Relaxed structures from a DFT study of these cases:
- the Ge-O pair (Ge on Cu's site and interstitial O) in Cu (Fm-3m); 108-site supercell
- Ge on Cu's site in Cu (Fm-3m); 108-site supercell
- interstitial O in Cu (Fm-3m); 108-site supercell

They can include metastable forms, forms that only their symmetry keeps from distorting, and reference structures, such as a clean host or a free molecule. Many lattices were held, and may come from another functional. Learned potentials proposed many of the starting structures, and made any amorphous part.

A supercell with Ge in place of Cu (107 Cu and 1 Ge atoms), relaxed in r2SCAN:
108
Lattice="0 0 10.7158 10.7158 0 0 0 10.7158 0" pbc="T T T"
Cu 0.022 0 0
Cu 3.55 0 0
Ge 7.144 0 0
Cu 1.786 1.796 0
Cu 5.34 1.804 0
Cu 8.948 1.804 0
Cu 0.005 3.577 0
Cu 3.567 3.577 0
Cu 7.144 3.594 0
Cu 1.786 5.358 0
Cu 5.348 5.358 0
Cu 8.94 5.358 0
Cu 0.005 7.139 0
Cu 3.567 7.139 0
Cu 7.144 7.122 0
Cu 1.786 8.92 0
Cu 5.34 8.912 0
Cu 8.948 8.912 0
Cu 1.786 0 1.796
Cu 5.34 0 1.804
Cu 8.948 0 1.804
Cu 0.004 1.791 1.791
Cu 3.568 1.791 1.791
Cu 7.144 1.804 1.804
Cu 1.786 3.576 1.79
Cu 5.353 3.576 1.791
Cu 8.935 3.576 1.791
Cu 0.004 5.358 1.79
Cu 3.568 5.358 1.79
Cu 7.144 5.358 1.796
Cu 1.786 7.14 1.79
Cu 5.353 7.14 1.791
Cu 8.935 7.14 1.791
Cu 0.004 8.925 1.791
Cu 3.568 8.925 1.791
Cu 7.144 8.912 1.804
Cu 0.005 0 3.577
Cu 3.567 0 3.577
Cu 7.144 0 3.594
Cu 1.786 1.79 3.576
Cu 5.353 1.791 3.576
Cu 8.935 1.791 3.576
Cu 0.004 3.576 3.576
Cu 3.568 3.576 3.576
Cu 7.144 3.577 3.577
Cu 1.786 5.358 3.575
Cu 5.354 5.358 3.576
Cu 8.934 5.358 3.576
Cu 0.004 7.14 3.576
Cu 3.568 7.14 3.576
Cu 7.144 7.139 3.577
Cu 1.786 8.926 3.576
Cu 5.353 8.925 3.576
Cu 8.935 8.925 3.576
Cu 1.786 0 5.358
Cu 5.348 0 5.358
Cu 8.94 0 5.358
Cu 0.004 1.79 5.358
Cu 3.568 1.79 5.358
Cu 7.144 1.796 5.358
Cu 1.786 3.575 5.358
Cu 5.354 3.576 5.358
Cu 8.934 3.576 5.358
Cu 0.003 5.358 5.358
Cu 3.569 5.358 5.358
Cu 7.144 5.358 5.358
Cu 1.786 7.141 5.358
Cu 5.354 7.14 5.358
Cu 8.934 7.14 5.358
Cu 0.004 8.926 5.358
Cu 3.568 8.926 5.358
Cu 7.144 8.92 5.358
Cu 0.005 0 7.139
Cu 3.567 0 7.139
Cu 7.144 0 7.122
Cu 1.786 1.79 7.14
Cu 5.353 1.791 7.14
Cu 8.935 1.791 7.14
Cu 0.004 3.576 7.14
Cu 3.568 3.576 7.14
Cu 7.144 3.577 7.139
Cu 1.786 5.358 7.141
Cu 5.354 5.358 7.14
Cu 8.934 5.358 7.14
Cu 0.004 7.14 7.14
Cu 3.568 7.14 7.14
Cu 7.144 7.139 7.139
Cu 1.786 8.926 7.14
Cu 5.353 8.925 7.14
Cu 8.935 8.925 7.14
Cu 1.786 0 8.92
Cu 5.34 0 8.912
Cu 8.948 0 8.912
Cu 0.004 1.791 8.925
Cu 3.568 1.791 8.925
Cu 7.144 1.804 8.912
Cu 1.786 3.576 8.926
Cu 5.353 3.576 8.925
Cu 8.935 3.576 8.925
Cu 0.004 5.358 8.926
Cu 3.568 5.358 8.926
Cu 7.144 5.358 8.92
Cu 1.786 7.14 8.926
Cu 5.353 7.14 8.925
Cu 8.935 7.14 8.925
Cu 0.004 8.925 8.925
Cu 3.568 8.925 8.925
Cu 7.144 8.912 8.912

A supercell with Ge in place of Cu and interstitial O (107 Cu, 1 Ge and 1 O atoms), relaxed in r2SCAN:
109
Lattice="0 0 10.7158 10.7158 0 0 0 10.7158 0" pbc="T T T"
O 7.144 0 1.437
Cu 1.786 0 1.791
Cu 0.027 1.817 1.789
Cu 3.545 1.817 1.789
Cu 1.786 3.588 1.788
Cu 5.327 3.599 1.789
Cu 8.961 3.599 1.789
Cu 0.016 5.358 1.788
Cu 3.556 5.358 1.788
Cu 7.144 5.358 1.791
Cu 1.786 7.128 1.788
Cu 5.327 7.117 1.789
Cu 8.961 7.117 1.789
Cu 0.027 8.899 1.789
Cu 3.545 8.899 1.789
Cu 5.18 0 1.866
Cu 9.107 0 1.866
Cu 7.144 1.964 1.866
Cu 7.144 8.752 1.866
Cu 0.046 0 3.607
Cu 3.526 0 3.607
Cu 1.786 1.806 3.581
Cu 5.331 1.813 3.601
Cu 8.957 1.813 3.601
Cu 0.015 3.587 3.58
Cu 3.557 3.587 3.58
Cu 7.144 3.618 3.607
Cu 1.786 5.358 3.581
Cu 5.338 5.358 3.581
Cu 8.95 5.358 3.581
Cu 0.015 7.129 3.58
Cu 3.557 7.129 3.58
Cu 7.144 7.098 3.607
Cu 1.786 8.91 3.581
Cu 5.331 8.903 3.601
Cu 8.957 8.903 3.601
Cu 7.144 0 3.696
Cu 1.786 0 5.365
Cu 5.33 0 5.365
Cu 8.958 0 5.365
Cu 0.016 1.803 5.365
Cu 3.556 1.803 5.365
Cu 7.144 1.814 5.365
Cu 1.786 3.584 5.364
Cu 5.341 3.588 5.365
Cu 8.947 3.588 5.365
Cu 0.012 5.358 5.364
Cu 3.56 5.358 5.364
Cu 7.144 5.358 5.365
Cu 1.786 7.132 5.364
Cu 5.341 7.128 5.365
Cu 8.947 7.128 5.365
Cu 0.016 8.913 5.365
Cu 3.556 8.913 5.365
Cu 7.144 8.902 5.365
Cu 0.026 0 7.119
Cu 3.546 0 7.119
Cu 7.144 0 7.116
Cu 1.786 1.798 7.135
Cu 5.344 1.799 7.127
Cu 8.943 1.799 7.127
Cu 0.011 3.583 7.139
Cu 3.561 3.583 7.139
Cu 7.144 3.598 7.119
Cu 1.786 5.358 7.138
Cu 5.345 5.358 7.135
Cu 8.942 5.358 7.135
Cu 0.011 7.133 7.139
Cu 3.561 7.133 7.139
Cu 7.144 7.118 7.119
Cu 1.786 8.917 7.135
Cu 5.344 8.916 7.127
Cu 8.943 8.916 7.127
Cu 1.786 0 8.91
Cu 5.254 0 8.868
Cu 9.033 0 8.868
Cu 0.025 1.808 8.911
Cu 3.547 1.808 8.911
Cu 7.144 1.89 8.868
Cu 1.786 3.585 8.92
Cu 5.336 3.597 8.911
Cu 8.952 3.597 8.911
Cu 0.013 5.358 8.92
Cu 3.559 5.358 8.92
Cu 7.144 5.358 8.91
Cu 1.786 7.131 8.92
Cu 5.336 7.119 8.911
Cu 8.952 7.119 8.911
Cu 7.144 8.826 8.868
Cu 0.025 8.908 8.911
Cu 3.547 8.908 8.911
Ge 7.144 0 10.286
Cu 0.035 0 10.707
Cu 3.536 0 10.707
Cu 1.786 1.801 10.709
Cu 5.324 1.82 10.69
Cu 8.964 1.82 10.69
Cu 0.016 3.588 10.706
Cu 3.556 3.588 10.706
Cu 7.144 3.607 10.707
Cu 1.786 5.358 10.709
Cu 5.343 5.358 10.709
Cu 8.945 5.358 10.709
Cu 0.016 7.128 10.706
Cu 3.556 7.128 10.706
Cu 7.144 7.108 10.707
Cu 1.786 8.914 10.709
Cu 5.324 8.896 10.69
Cu 8.964 8.896 10.69

A supercell with Ge in place of Cu and interstitial O (107 Cu, 1 Ge and 1 O atoms), relaxed in r2SCAN:
109
Lattice="0 0 10.7158 10.7158 0 0 0 10.7158 0" pbc="T T T"
Cu 1.824 0.033 1.796
Cu 5.323 0.023 1.807
Cu 8.952 0.171 1.808
Cu 0.035 1.818 1.791
Cu 3.574 1.803 1.79
Cu 7.121 1.821 1.807
Cu 1.801 3.574 1.787
Cu 5.341 3.57 1.79
Cu 8.934 3.574 1.79
Cu 0.032 5.327 1.786
Cu 3.57 5.343 1.787
Cu 7.111 5.32 1.796
Cu 8.923 6.945 1.779
Cu 1.817 7.112 1.786
Cu 5.326 7.109 1.791
Cu 0.199 8.937 1.779
Cu 3.57 8.926 1.79
Cu 6.973 8.908 1.808
O 8.955 8.905 1.811
Cu 0.03 0.026 3.602
Cu 3.572 0.014 3.59
Cu 7.121 0.023 3.623
Cu 1.798 1.803 3.584
Cu 5.342 1.802 3.588
Cu 8.935 1.818 3.607
Cu 0.013 3.577 3.585
Cu 3.566 3.578 3.582
Cu 7.13 3.571 3.59
Cu 5.341 5.346 3.584
Cu 8.93 5.327 3.604
Cu 1.792 5.351 3.578
Cu 0.02 7.123 3.592
Cu 3.567 7.131 3.585
Cu 7.118 7.114 3.602
Cu 1.817 8.93 3.604
Cu 5.326 8.925 3.607
Cu 8.923 8.937 3.771
Cu 1.797 0.013 5.368
Cu 5.338 0.013 5.376
Cu 8.939 0.033 5.396
Cu 0.012 1.803 5.37
Cu 3.565 1.801 5.363
Cu 7.131 1.806 5.376
Cu 1.788 3.58 5.36
Cu 5.343 3.579 5.363
Cu 8.931 3.574 5.372
Cu 7.131 5.347 5.368
Cu 0.006 5.351 5.364
Cu 3.563 5.356 5.36
Cu 1.792 7.138 5.364
Cu 5.341 7.132 5.37
Cu 8.93 7.112 5.389
Cu 0.032 8.93 5.389
Cu 3.57 8.929 5.372
Cu 7.111 8.92 5.396
Cu 0.018 0.014 7.144
Cu 3.563 0.012 7.135
Cu 7.133 0.011 7.133
Cu 1.791 1.801 7.137
Cu 5.339 1.805 7.136
Cu 8.934 1.803 7.146
Cu 0.01 3.578 7.137
Cu 3.561 3.583 7.133
Cu 7.132 3.581 7.135
Cu 8.931 5.343 7.142
Cu 1.788 5.356 7.135
Cu 5.343 5.353 7.137
Cu 0.013 7.131 7.139
Cu 3.566 7.134 7.137
Cu 7.13 7.126 7.144
Cu 1.801 8.929 7.142
Cu 5.341 8.926 7.146
Cu 8.934 8.926 7.142
Cu 1.804 0.013 8.91
Cu 5.32 0.015 8.892
Cu 8.951 0.023 8.895
Cu 0.016 1.802 8.914
Cu 3.564 1.805 8.911
Cu 7.129 1.823 8.892
Cu 1.791 3.579 8.915
Cu 5.339 3.58 8.911
Cu 8.934 3.57 8.913
Cu 0.012 5.346 8.913
Cu 7.131 5.34 8.91
Cu 3.565 5.353 8.915
Cu 1.798 7.132 8.913
Cu 5.342 7.128 8.914
Cu 8.935 7.109 8.898
Cu 0.035 8.925 8.898
Cu 3.574 8.926 8.913
Cu 7.121 8.909 8.895
Cu 8.952 8.908 10.545
Cu 0.051 0.023 10.693
Cu 3.561 0.011 10.705
Ge 7.092 0.051 10.664
Cu 1.804 1.806 10.703
Cu 5.32 1.823 10.701
Cu 8.951 1.821 10.693
Cu 0.018 3.571 10.702
Cu 3.563 3.581 10.704
Cu 7.133 3.583 10.705
Cu 1.797 5.347 10.703
Cu 5.338 5.34 10.703
Cu 8.939 5.32 10.683
Cu 0.03 7.114 10.69
Cu 3.572 7.126 10.702
Cu 7.121 7.093 10.693
Cu 1.824 8.92 10.683
Cu 5.323 8.909 10.693

A supercell with Ge in place of Cu and interstitial O (107 Cu, 1 Ge and 1 O atoms), relaxed in r2SCAN:
109
Lattice="0 0 10.7158 10.7158 0 0 0 10.7158 0" pbc="T T T"
Ge 7.167 0 0.033
Cu 10.711 0 0.033
Cu 1.759 1.819 0.025
Cu 5.361 1.829 0.024
Cu 8.944 1.811 0.01
Cu 3.566 3.604 0.029
Cu 7.156 3.603 0.009
Cu 10.706 3.587 0.011
Cu 1.772 5.358 0.012
Cu 5.36 5.358 0.011
Cu 8.939 5.358 0.008
Cu 3.566 7.112 0.029
Cu 7.156 7.113 0.009
Cu 10.706 7.129 0.011
Cu 1.759 8.897 0.025
Cu 5.361 8.887 0.024
Cu 8.944 8.905 0.01
Cu 3.54 0 0.186
Cu 1.753 0 1.833
Cu 5.363 0 1.834
Cu 8.944 0 1.818
Cu 3.566 1.82 1.821
Cu 7.152 1.816 1.814
Cu 10.707 1.803 1.804
Cu 1.776 3.587 1.801
Cu 5.361 3.589 1.802
Cu 8.933 3.583 1.798
Cu 3.565 5.358 1.802
Cu 7.15 5.358 1.802
Cu 10.711 5.358 1.797
Cu 1.776 7.129 1.801
Cu 5.361 7.127 1.802
Cu 8.933 7.133 1.798
Cu 3.566 8.896 1.821
Cu 7.152 8.9 1.814
Cu 10.707 8.913 1.804
Cu 3.567 0 3.581
Cu 7.156 0 3.589
Cu 10.704 0 3.578
Cu 1.774 1.803 3.579
Cu 5.363 1.803 3.576
Cu 8.933 1.799 3.575
Cu 3.567 3.588 3.577
Cu 7.15 3.585 3.575
Cu 10.713 3.584 3.577
Cu 1.778 5.358 3.577
Cu 5.36 5.358 3.574
Cu 8.934 5.358 3.574
Cu 3.567 7.128 3.577
Cu 7.15 7.131 3.575
Cu 10.713 7.132 3.577
Cu 1.774 8.913 3.579
Cu 5.363 8.913 3.576
Cu 8.933 8.916 3.575
Cu 1.757 0 5.331
Cu 5.381 0 5.331
Cu 8.938 0 5.341
Cu 3.57 1.815 5.333
Cu 7.156 1.806 5.344
Cu 10.708 1.8 5.347
Cu 1.779 3.585 5.349
Cu 5.364 3.587 5.345
Cu 8.934 3.584 5.348
Cu 3.57 5.358 5.347
Cu 7.151 5.358 5.348
Cu 1.779 7.131 5.349
Cu 5.364 7.129 5.345
Cu 8.934 7.132 5.348
Cu 3.57 8.901 5.333
Cu 7.156 8.91 5.344
Cu 10.708 8.916 5.347
Cu 10.713 5.358 5.351
Cu 3.569 0 6.97
Cu 7.18 0 7.096
Cu 10.689 0 7.109
Cu 1.765 1.812 7.119
Cu 5.382 1.815 7.116
Cu 8.936 1.805 7.126
Cu 3.571 3.602 7.114
Cu 7.156 3.59 7.126
Cu 10.711 3.588 7.13
Cu 1.777 5.358 7.131
Cu 5.367 5.358 7.127
Cu 8.936 5.358 7.13
Cu 3.571 7.114 7.114
Cu 7.156 7.126 7.126
Cu 10.711 7.128 7.13
Cu 1.765 8.904 7.119
Cu 5.382 8.901 7.116
Cu 8.936 8.91 7.126
Cu 1.602 0 8.921
O 3.572 0 8.941
Cu 5.539 0 8.91
Cu 8.956 0 8.911
Cu 7.178 1.835 8.908
Cu 10.691 1.82 8.923
Cu 3.573 1.967 8.926
Cu 1.758 3.603 8.927
Cu 5.385 3.605 8.924
Cu 8.936 3.591 8.924
Cu 3.569 5.358 8.927
Cu 7.159 5.358 8.919
Cu 10.708 5.358 8.927
Cu 1.758 7.113 8.927
Cu 5.385 7.111 8.924
Cu 8.936 7.125 8.924
Cu 3.573 8.749 8.926
Cu 7.178 8.881 8.908
Cu 10.691 8.896 8.923

A supercell with Ge in place of Cu and interstitial O (107 Cu, 1 Ge and 1 O atoms), relaxed in r2SCAN:
109
Lattice="0 0 10.7158 10.7158 0 0 0 10.7158 0" pbc="T T T"
Cu 5.268 1.876 0.031
O 7.973 9.887 0.829
Cu 1.778 0.004 1.797
Cu 5.3 0.013 1.808
Cu 0.051 1.845 1.794
Cu 3.537 1.808 1.806
Cu 7.131 1.844 1.808
Cu 1.793 3.592 1.797
Cu 5.335 3.606 1.806
Cu 8.938 3.586 1.794
Cu 0.015 5.347 1.797
Cu 3.552 5.351 1.797
Cu 7.14 5.365 1.797
Cu 1.797 7.128 1.797
Cu 5.299 7.093 1.794
Cu 8.95 7.104 1.806
Cu 0.04 8.91 1.806
Cu 3.558 8.922 1.794
Cu 9.114 0.145 1.971
Cu 6.999 8.745 1.971
Cu 0.062 0.006 3.634
Cu 3.549 0.006 3.584
Cu 7.131 0.013 3.608
Cu 1.795 1.806 3.592
Cu 5.349 1.795 3.574
Cu 8.938 1.845 3.623
Cu 0.017 3.589 3.588
Cu 3.566 3.578 3.586
Cu 7.137 3.595 3.584
Cu 5.338 5.349 3.592
Cu 8.941 5.347 3.587
Cu 1.788 5.356 3.585
Cu 0.008 7.135 3.58
Cu 3.555 7.127 3.588
Cu 7.138 7.082 3.634
Cu 1.797 8.918 3.587
Cu 5.299 8.922 3.623
Cu 8.95 8.91 3.612
Cu 1.798 0.007 5.37
Cu 5.337 0.008 5.363
Cu 8.94 0.004 5.35
Cu 0.02 1.806 5.367
Cu 3.569 1.798 5.359
Cu 7.136 1.807 5.363
Cu 1.793 3.579 5.365
Cu 5.346 3.575 5.359
Cu 8.94 3.592 5.365
Cu 7.137 5.346 5.37
Cu 0.013 5.356 5.36
Cu 3.564 5.351 5.365
Cu 1.788 7.131 5.36
Cu 5.338 7.124 5.367
Cu 8.941 7.128 5.369
Cu 0.015 8.918 5.369
Cu 3.552 8.919 5.365
Cu 7.14 8.919 5.35
Cu 0.013 0.006 7.121
Cu 3.547 0.003 7.119
Cu 7.142 0.002 7.105
Cu 1.787 1.798 7.141
Cu 5.344 1.8 7.134
Cu 8.95 1.808 7.109
Cu 0.014 3.578 7.138
Cu 3.565 3.579 7.137
Cu 7.141 3.597 7.119
Cu 1.793 5.351 7.136
Cu 5.346 5.357 7.141
Cu 8.94 5.351 7.124
Cu 0.017 7.127 7.127
Cu 3.566 7.13 7.138
Cu 7.137 7.131 7.121
Cu 1.793 8.919 7.124
Cu 5.335 8.91 7.109
Cu 8.938 8.922 7.13
Cu 7.175 1.876 8.84
Cu 5.268 10.685 8.84
Cu 1.791 0.008 8.909
Cu 8.952 0.013 8.872
Cu 0.002 1.795 8.921
Cu 3.562 1.8 8.916
Cu 1.787 3.575 8.918
Cu 5.344 3.582 8.916
Cu 8.95 3.606 8.907
Cu 0.02 5.349 8.91
Cu 3.569 5.357 8.918
Cu 7.136 5.353 8.909
Cu 1.795 7.124 8.91
Cu 5.349 7.142 8.921
Cu 8.938 7.093 8.87
Cu 0.051 8.922 8.87
Cu 3.537 8.91 8.907
Cu 7.131 8.907 8.872
Ge 6.921 0.223 10.493
Cu 9.114 8.745 10.571
Cu 0.036 0.013 10.703
Cu 3.533 0.002 10.714
Cu 1.791 1.807 10.708
Cu 8.952 1.844 10.703
Cu 0.013 3.595 10.709
Cu 3.547 3.597 10.713
Cu 7.142 3.611 10.714
Cu 1.798 5.346 10.709
Cu 5.337 5.353 10.708
Cu 8.94 5.365 10.712
Cu 0.062 7.082 10.709
Cu 3.549 7.131 10.709
Cu 7.131 7.108 10.703
Cu 1.778 8.919 10.712
Cu 5.3 8.907 10.703
